Computed values

Ti2IrGe2 (P4/mnc, tetragonal), (100) slab, d_slab = 12.8 Å / HSE06 (remark: doubtful: it includes the strain energy of another functional's geometry) / surface formation energy: 1.59 J/m²
BaCa2O3 (P-3m1, trigonal) / r²SCAN / length of lattice vector a: 3.553 Å / lattice constant c: 8.852 Å / ρ: 4.556 g/cm^3 / nearest-neighbor distance averaged over all atoms: 2.493 Å / mean separation ⟨d⟩ between barium and its 6 closest neighbors: 2.679 Å
Ir2ZnGa (Cmmm) / PBEsol / bulk modulus: 244 GPa
La5YAs6 (C2/m, monoclinic), neutral vacancy on the As sublattice (site 2 of 2), periodic cell with 36 atoms / r²SCAN / electronic DOS in a window of about ±0.4 eV centered on the Fermi energy: 0.246 states/eV per atom